First-principles data

With PBEsol, we obtain for Mg3ZnSe4 (P4/mmm) (remark: doubtful: the gap is so narrow that the bands may be inverted) a conduction-band effective mass of 0.24 m_0.
With PBEsol, we obtain for Sn5Si3C2 (R3m) a lowest zone-centre optic mode frequency (negative when imaginary) of -25.20 cm^-1.
Calculations on Ba2As2O7 (Imma) with r²SCAN yield a volume of 13.1 Å³ per atom.
Calculations on Ta3Ru (Pm-3n) with PBEsol yield an electron-phonon coupling constant λ of 0.395 and an electron mean free path at 300 K of 5.290 nm.
With r2SCAN+D3(BJ), we obtain for VMoSe3Te (P3m1) a density of states N(E) averaged over approximately E_F ± 0.2 eV of 0.149 states/eV per atom, a spin polarization around the Fermi energy of 34.24 % and a largest local magnetic moment (spin contribution) of 1.175 μB.
Calculations on In2GaAlP4 (P3m1) with HSE06 yield a theoretical electronic band gap of 1.55 eV. Experimentally, Al0.25Ga0.25In0.5P (alloy, F-43m) has a band gap of 2.25 eV (disordered alloy, at direct-indirect crossover composition).
With LDA, we obtain for Cd2SeTe (P3m1) a formation enthalpy of -0.43 eV atom⁻¹.
Calculations on KAgHfF6 (P312) with HSE06 yield a theoretical electronic band gap of 5.40 eV.